HSE06 on r2SCAN geometries predicts that a Zn atom (bonded to 4 O; to 5 O without the defect; 2.34 Å from the defect) at an O vacancy (charge 0; the missing O was bonded to 2 Ga and 1 Zn; nearest metals Ga at 1.4 Å, Ga at 1.7 Å, Zn at 2.3 Å, Ga at 3.1 Å and Ga at 3.1 Å) in amorphous Ga-Zn oxide (Ga:Zn = 2:1) (remark: such values missed their lab check; a learned potential made the glass) has a nuclear quadrupole coupling constant C_Q of ⁶⁷Zn of 20.4 MHz.

rev-vdW-DF2 on r2SCAN+rVV10 geometries gives single Re atom on Te-deficient freestanding monolayer 1H-MoTe2, one Te atom removed from the top surface (remark: not checked against measurements; the top is a crossing of two electronic states; from below, a trap on the path costs more to leave; assumes that the spin changes freely) an out-of-plane diffusion barrier across the sheet from the top side, from the landing site of 4.84 eV.